Zr2TlO (P-3m1) | r2SCAN | atomic volume 18.1 Å^3/atom
Ca6Cu6BiSbP4 (Amm2) | r²SCANh | atomic volume 20.3 Å^3/atom
KY2AgO4 (P-3m1) | r2SCAN | electron effective mass in the lightest direction 0.96 m₀ | electron effective mass in the heaviest direction 1.50 m₀ | vertical energy gap from the conduction band edge to the next band up 1.68 eV | closest approach in energy of the next band to the lowest conduction band in the vicinity of the CBM 1.25 eV | abs(E_c↑ − E_c↓) 0.00 eV | effective hole mass m_h* along the direction of smallest mass 2.25 m₀
Sb3AsTe2 (P-3m1) | r²SCAN+rVV10 | ΔE_f -0.05 eV atom⁻¹
Cu2AlSi2As3Se2 (Imm2), (010) face | r2SCAN | E_vac − E_F 4.31 eV
CoIr2 (Immm) | r2SCAN | density 18.64 g/cm3 | energy above the convex hull of competing phases 47 meV atom⁻¹ | cohesive energy per atom 6.28 eV atom⁻¹ | total DOS at the Fermi energy 1.11 per eV per atom
CaY2O2 (I4/mmm), (105) face | r²SCAN+rVV10 | E_vac − E_F 3.04 eV
CaNiGa (P4/nmm) | r2SCAN | density 4.70 g/cm3 | energy above the convex hull of competing phases 26 meV atom⁻¹ | cohesive energy per atom 3.64 eV atom⁻¹ | total DOS at the Fermi energy 0.72 per eV per atom